Simulation summary

Task: estimate the r²SCAN result for La2YMg (space group P4/mmm).
Answer: nearest neighbours (La–Mg) 3.44 Å and nearest neighbours (La–Y) 3.67 Å

Q: What does r2SCAN+U+rVV10 shifted to the HSE06 gap give for Br6CsIn2Ti (space group Cm)?
A: The calculated onset above band gap is 0.12 eV, the onset of direct absorption at 10 per μm is 2.09 eV, the direct absorption at 589 nm is 10 per μm and the efficiency of an ideal solar cell 0.5 μm thick by direct absorption is 29.2 %.

Task: estimate the r²SCAN result for GaRh4Ti3 (space group Pmma).
Answer: formation energy -0.8 eV/atom

Task: estimate the r2SCAN+rVV10 result for FrLiMgTe2 (space group I-4m2).
Answer: mean electron effective mass 0.39 m_e

Q: What does r²SCAN give for LuCo4B4 (space group P42/nmc)?
A: The states at the Fermi level is 0.33 per eV per atom.

Q: What does r²SCAN give for Pt2Si3 (space group Pnma)?
A: The volume is 16 Å³/atom.

Q: What does r²SCAN give for Ba2NpRhS6 (space group C2/m)?
A: The sizes of spin moments (with spin-orbit coupling, Np) is 2.14 μB and the net spin moment (with spin-orbit coupling) is 1.90 μB per formula unit.

Task: estimate the r²SCAN result for CrMnNbTa (space group F-43m).
Answer: magnetisation 0.14 T and spin polarisation at Fermi level -57 %

Task: estimate the r²SCAN result for AlNi8Sc3 (space group R3m).
Answer: formation energy -0.5 eV/atom

Q: What does r²SCAN give for CeK2O8P2 (space group P21/c)?
A: The mean Bader basin volume (K) is 18.3 Å³, the mean Bader basin volume (Ce) is 15.2 Å³, the mean Bader basin volume (P) is 2.8 Å³ and the mean Bader basin volume (O) is 15.0 Å³.

Q: What does r2SCAN+rVV10 give for C12H12O3S (space group P-1)?
A: The mean Bader basin volume (C) is 9.6 Å³, the mean Bader basin volume (H) is 6.1 Å³, the mean Bader basin volume (O) is 16.4 Å³ and the mean Bader basin volume (S) is 27.2 Å³.

Q: What does r2SCAN+rVV10 give for I3LiPu (space group P21/m)?
A: The sizes of spin moments (with spin-orbit coupling, Pu) is 5.22 μB and the net spin moment (with spin-orbit coupling) is 5.86 μB per formula unit.